Simulation summary

At the HSE level, a substitutional N impurity at the S site (NS) in zinc-blende ZnS (spin-polarized, total moment 0 μB at charge state +1 and 1 μB at charge state 0) (remark: it has rearranged away from the named sites; from an extrapolated curve; such values missed their lab check) shows a Franck–Condon energy EFC in final charge state +1, from the ground-state geometry of initial charge state 0 of 0.97 eV. According to HSE, missing O atom with H added, near the boundary of amorphous HfO₂ on amorphous InGaZnO₄ (0.8 Å deep in a-InGaZnO₄, measured from interface 1) (remark: one site in one model; shallow levels aren't counted; the passivant doesn't stay bonded at the defect; includes a wider rearrangement of the stack) has a q for E_VBM ≤ EF ≤ E_CBM in a-InGaZnO₄ of 3 e. At the RPBE on rescaled r2SCAN geometries level, an unsupported (0001) film with a thickness of 1.08 nm, made of Os (P6₃/mmc) (thickness: 5 atomic layers, adsorbate: N (ordered, top side only), coverage: 7.7 atoms/nm²) (remark: this method missed its lab check on elements' work functions) shows an electron work function W, mean of the top and bottom sides of 5.46 eV. According to dielectric-dependent r2SCAN hybrid on r2SCAN geometries, interstitial carbon atom at a 30° Shockley partial dislocation in Ge (Fd3̄m) (Burgers vector 1/6⟨112⟩, line along ⟨110⟩, glide plane (111), core structure: glide set, with its core atoms paired along the line, one defect per 16.1 Å of line) (remark: the same calculation in r2SCAN missed its lab check in Si; an electronic state is unsure) has a dislocation binding energy with the Fermi level at the middle of the band gap, positive if attractive, defect charge 0 in the bulk and -1 at the dislocation core of 1.76 eV. According to r²SCAN, the W-C pair (W on Mo's site and interstitial C) in Mo (Im-3m) (108-site supercell, 2.18 Å apart, sharing 4 host neighbours, C beside 5 Mo) has a relaxation volume difference ΔΩ_rel (pair minus sum of isolated defects) of -0.1 Å³, a maximum host-atom displacement of 0.37 Å, a q_Bader(W) of 0.12 e, a closest W-Mo contact of 2.75 Å, a displacement of W from the ideal lattice site of 0.06 Å and a q_Bader(C) of -1.51 e. At the RPBE//r2SCAN+rVV10 level, the reaction GeCl4(g) → GeCl3* + Cl* (dissociative adsorption) at neighbouring atoms of two dimers in one row (bare Ge and bare Ge) on otherwise H-covered Si(001)-2×1 (2.36 nm² cell) (remark: r2SCAN+rVV10 missed its lab check on barriers; a lower path may exist) shows a reverse barrier (largest rise from a minimum to a saddle) of 2.36 eV. At the harmonic transition-state theory on r2SCAN+rVV10//rev-vdW-DF2 level, the reaction HfCpCl3* → Hf(cyclo[CCHCHCHCH])Cl3* + H* on Hf/N-terminated HfN(100) (remark: the same calculation in rev-vdW-DF2 missed its lab check on barriers) shows a log10(k1/s⁻¹), forward step, T = 200 °C of 3.7, a log10(k1/s⁻¹), forward step, T = 300 °C of 5.2, a log10(k1/s⁻¹), forward step, T = 400 °C of 6.3, a 300 °C reverse rate constant per site at unit coverages, log10(k/s⁻¹) of -4.9 and a log10 of the reactive uptake coefficient per gas-surface collision at T = 300 °C of 0.0. At the r2SCAN ΔSCF on r2SCAN+rVV10 geometries level, a surface Zr atom (bonded to 6 O, and to N of the adsorbate; 1.0 Å below the adsorbate-free surface's top heavy atom) beside the adsorbed product of the step O-H* + ZrCp(NMe2)3 → O-Zr(C5H5)(NMe2)2* + HNMe2 on hydroxylated monoclinic ZrO2(001), with 7.5 bridging OH per nm² (coverage 0.93 per nm²) (remark: its lab check passed, but had no case like this; the product may have lower forms; less sure for a transition metal in a compound) shows a binding energy offset of the zirconium 3d5/2 photoemission peak from the substrate's own peak of -0.09 eV, a Zr 3d5/2 CLS in the initial-state approximation, relative to the substrate peak of -0.08 eV and a core-hole screening contribution to the Zr 3d5/2 BE shift relative to the substrate signal of -0.01 eV. According to LAK on r2SCAN geometries, As-site-doped BAs (F-43m) with 5.7×10²⁰ O atoms per cm³ (1.56% of that sublattice) (ordered uncharged dopants of point symmetry mm2, r2SCAN-optimized lattice of the undoped material, spin-orbit effects ignored) (remark: not checked against measurements; another form is close in energy, and other methods may prefer it) has a computed first moment of the lowest majority-spin in-gap impurity band above the VBM of 0.23 eV, a computed bottom of the lowest-lying majority-spin impurity band within the bandgap, relative to the VBM of 0.14 eV, a computed majority-spin lowest impurity band in the gap, top above the valence band maximum of 0.33 eV, a filling fraction of the lowest in-gap impurity band in the majority spin channel of 100 %, an O weight of the lowest majority-spin impurity band in the band gap of 6 % and an oxygen-neighbour weight of the lowest majority-spin impurity band in the gap of 45 %. According to TASK, an O vacancy with added N near the interface of amorphous La2O3 on amorphous SiO2 (0.5 Å into the amorphous La2O3 from interface 1) (remark: one site in one model; the same calculation in HSE06 missed its lab check) has a (+1/-1) charge transition level above the a-La₂O₃ VBM of 1.39 eV. At the HISS level, a substitutional Pt impurity at the Al site (PtAl) in alpha-Al₂O₃ (R3̄c) (spin-polarized, total moment 1 μB at charge state 0 and 2 μB at charge state -1) (remark: from an extrapolated curve; such barriers missed their lab check, and real ones can be far lower) shows a classical activation energy for hole capture at charge -1, from the CC diagram of 2.10 eV. At the r2SCAN molecular dynamics level, one impact of a neutral 25 eV H atom on clean α-quartz SiO₂(0001) closed with siloxane bridges (incident along the normal, aimed at a point 0.1 Å from the highest Si atom, on a line that passes 1.57 Å from O at the top and 1.51 Å from O 0.1 Å below the top, slab at 0 K, at the moment of the greatest force on the projectile) (remark: the pseudopotentials make the closest collision's repulsion too low; one trajectory, not a mean) shows a distance r from the incident particle to the nearest Si atom of 0.71 Å, a signed depth of the projectile from the uppermost host atom (positive downward) of -0.06 Å and a kinetic energy (KE) of the impinging particle of 0.56 eV. According to G0W0@ωB97X-D3(BJ)//ωB97X-D3(BJ), gaseous MoCl5(NiPr2) (name: pentachloro(diisopropylamido)molybdenum) (remark: not checked against measurements; spin-contaminated) has a vertical ionization energy from occupied level 37 (counted from the HOMO, degenerate levels as one) of 25.7 eV, a vertical ionization energy from occupied level 38 (counted from the HOMO, degenerate levels as one) of 28.5 eV and a vertical ionization energy from occupied level 39 (counted from the HOMO, degenerate levels as one) of 29.3 eV. At the RPBE on rescaled rev-vdW-DF2 geometries level, O diffusion into the stepped Rh(211) surface (adsorbed oxygen at 5.6 atoms per nm² (4 per cell), only the most loosely bound atom leaving the adlayer, from its most favorable surface site to its most favorable site at most 2.15 Å below the surface) (remark: not checked against measurements) shows a zero-point-exclusive overall barrier height of 2.38 eV. According to LAK on r2SCAN geometries, a Zn atom (bonded to 4 O; 3.97 Å from the defect) at an O vacancy (charge +2; the missing O was bonded to 2 In and 1 Ga; nearest metals Ga at 2.1 Å, In at 2.3 Å, In at 3.2 Å, In at 3.2 Å and Zn at 4.0 Å) in InGaZnO₄ in a low-density amorphous state at 4.75 g/cm³ (remark: such values missed their lab check; a learned potential made the glass; includes a lasting rearrangement of the glass; the sign means little, as η is near 1) has a ⁶⁷Zn quadrupole coupling constant (C_Q) of -23.0 MHz. At the PBEsol on HSE06 geometries level, the Be-N pair (BeB–NB) in h-BN (P6₃/mmc) (lattice parameters fixed at measured values, defect charge 0, total spin 1/2, approximate point group Cs) shows a spin population summed over all B atoms of 0.16 electrons, a spin population summed over all Be atoms of 0.01 electrons and a spin population summed over all N atoms of 0.83 electrons. At the HSE06 on r2SCAN geometries level, an O atom (bonded to 1 In and 2 Ga; 2.50 Å from the defect) at interstitial H (charge -1; as a hydroxyl; nearest metals Ga at 2.3 Å, Ga at 2.5 Å, In at 2.6 Å, Ga at 2.6 Å and In at 2.9 Å) in amorphous In-Ga oxide (In:Ga = 1:1) (remark: such values missed their lab check; a learned potential made the glass; metals trap two of the electrons, and in HSE06 such forms are almost never as stable as charge +1; includes a lasting rearrangement of the glass) shows a ¹⁷O NMR quadrupolar coupling parameter C_Q of 4.99 MHz. At the rev-vdW-DF2 level, CHOH adsorbed on Ru(0001) precovered with 0.6 cymene per nm² (1.59 nm² cell, cymene: p-cymene) (remark: this method missed its lab check on clean surfaces; an adsorbed state may be short-lived) shows a formation energy taking CH₄(g), H₂O(g) and H₂(g) as reference states of 1.29 eV. At the DD-r2SCAN level, F on N's site next to a vacancy of Ga in wurtzite GaN (P63mc) (in its lowest form at each charge) (remark: not checked against measurements) shows an algebraically smallest eigenvalue of Pij, the elastic dipole tensor, in the 0 charge state (positive if the crystal expands) of 4.0 eV, a median of the three elastic dipole tensor eigenvalues for the defect with charge 0 (positive when the crystal tends to expand) of 5.9 eV and a highest principal component of the elastic dipole tensor, P_max (charge state 0, positive for expansion of the host) of 7.1 eV. According to HSE06 ΔSCF on r2SCAN+rVV10 geometries, an N atom (in C4H12HfN2; bonded to 2 C and Hf, and to Ti of the surface) of the adsorbed product of the step Hf(NMe2)3* → Hf(NMe2)2* + NMe2* (earlier: Hf(NMe2)4 dissociates at its bond to NMe2) on bare anatase-phase TiO₂ (101) substrate (adsorbed at an areal density of 0.86/nm²) (remark: its lab check passed, but had no case like this; the product may have lower forms) has a binding energy Eb of the nitrogen 1s level with respect to the vacuum level of the surface without adsorbates (calibrated to one measured line) of 403.42 eV. At the transition-state theory on r2SCAN+rVV10 level, the reaction Ge-Ge + HF → Ge-F + H-Ge of one molecule with one Ge-Ge bond in GeSe (amorphous) (one typical site, d(Ge–Ge) = 2.53 Å, attacked Ge bound to 2 Se + 2 Ge, leaving Ge to 2 Se + 2 Ge, ∠(attacked–leaving–neighbor) = 95°, 108°, 139°) (remark: not checked against measurements; a learned potential made the glass; no tunnelling or back reaction) shows a common logarithm of the preexponential factor A in s⁻¹ (T = 25 °C, zero-point contribution included) of 14.9, a lg k at 400 °C (rate constant k in s⁻¹, reactant molecule already beside the bond) of -0.3, a log₁₀ of the pseudo-first-order rate constant per bond in s⁻¹, in equilibrium with gas at 1 bar and 400 °C of -5.1, a common logarithm of the preexponential factor A in s⁻¹ (T = 400 °C, zero-point contribution included) of 13.8, a lg k at 900 °C (rate constant k in s⁻¹, reactant molecule already beside the bond) of 5.4 and a log₁₀ of the pseudo-first-order rate constant per bond in s⁻¹, in equilibrium with gas at 1 bar and 900 °C of -0.2. At the r2SCAN+rVV10 level, a substitutional I impurity at the Se site (ISe) in As₂Se₃ (C2/m) (4i site, CN = 3 (As), mean d = 2.58 Å) shows a net atomic charge of I from Bader analysis, defect charge state +1 of -0.20 e and a net atomic charge of I from Bader analysis, defect charge state -1 of -0.28 e. According to PBEsol ΔSCF on r2SCAN+rVV10 geometries, an O atom (in C8H10O2Ru; bonded to C, and to Hf of the surface) of the adsorbed product of the step Ru(dmbd)(CO)3 → Ru(dmbd)(CO)2* + CO (dmbd = 2,3-dimethylbutadiene) on hydroxylated m-HfO₂(1̄11) with terminal and bridging OH coverages of 2.3 and 2.3 nm⁻² (adsorbed at an areal density of 0.76/nm²) (remark: its lab check passed, but had no case like this; the product may have lower forms) has a binding energy Eb of the oxygen 1s level with respect to the vacuum level of the surface without adsorbates (calibrated to one measured line) of 537.95 eV and a binding energy offset of the oxygen 1s photoemission peak from the substrate's own peak of 2.60 eV. According to RPBE//r2SCAN+rVV10, the reaction Ba* + 2 F* + 2 HNMe2(g) → Ba vacancy + Ba(NMe2)2(g) + 2 HF(g) at a top Ba atom (originally bonded to 7 F) on BaF₂(111) (1.48 nm² supercell) (remark: r2SCAN+rVV10 missed its lab check on which materials etch) has a ΔE_rxn per atom removed (overall reaction) of 7.72 eV.